Computed values

* Pca2₁ ZrO2 with 6.25% Ca on cation sites, compensated by vacancies on 3.12% of O sites, (111) film, 0% biaxial strain, one Zr30Ca2O62 SQS: r2SCAN+rVV10 (remark: the polar phase is strongly distorted) mean atomic charge of Ca from Bader analysis 1.60 e, mean atomic charge of Zr from Bader analysis 2.69 e, mean atomic charge of O from Bader analysis -1.35 e
* antipolar o-ZrO2 (Pbca) with 6.25% of cation sites occupied by Ca and 6.25% by W, zero stress, one Zr28Ca2W2O64 special quasirandom structure (SQS): r2SCAN+rVV10 mean atomic charge of Ca from Bader analysis 1.59 e, mean atomic charge of Zr from Bader analysis 2.69 e, mean atomic charge of W from Bader analysis 3.15 e, mean atomic charge of O from Bader analysis -1.32 e